Computed values

Crystal; Space group; Theory; Result
SrHf(BO3)2; R-3; PBE0; computed energy band gap 7.79 eV
Ba2ZnTeO6; Fm-3m, no. 225; r2SCANh, of the electrons alone, at long wavelengths; "optical birefringence 0.000; real part of the refractive index 2.006"
(11-1)-oriented Ag2AsS2 surface; Pc, no. 7; r2SCAN+rVV10; γ_surf 0.51 J/m²
InTe2; Cmcm; HSE06; computed energy band gap 0.00 eV
yttrium aluminum oxide (Y4Al4O11); P1, no. 1; perturbation theory (r2SCAN); high-frequency dielectric constant used as input to AMSET 4.6
ScSI; Pmmn, no. 59; r2SCAN's bands fitted to HSE06's (with spin-orbit coupling); band gap used in the calculation (HSE06 with spin-orbit coupling) 2.47 eV
Ag2ZnGeTe4; I-4, no. 82; strained cells' levels (r2SCAN, without spin-orbit coupling); electron DP constant 4.9 eV
Sm2Cu2Cd intermetallic; P4/mbm, no. 127; r²SCAN; "shear modulus of elasticity 18 GPa; Young's modulus (Y) 51 GPa"
V2Si2O7; P-1, no. 2; r2SCAN+U with the gap of HSE06, with independent particles; "film extinction coefficient at 193 nm 0.25; film n at 193 nm 2.21"
Sc5SiTe5; C2/m; r²SCAN; cell volume per atom 26.5 Å3/atom
indium aluminum telluride (InAlTe3); Cc, no. 9; HSE06; "computed direct gap E_g^dir 1.84 eV; volumetric mass density 4.98 g/cm3; ΔE vs. competing phases 7 meV/atom"
scandium oxide (Sc2O); Fd-3m, no. 227; Meep, on r2SCAN; "ER of the wire-grid polarizer (WGP) at 193 nm 9.4 dB; WGP transmittance at 193 nm 22 %"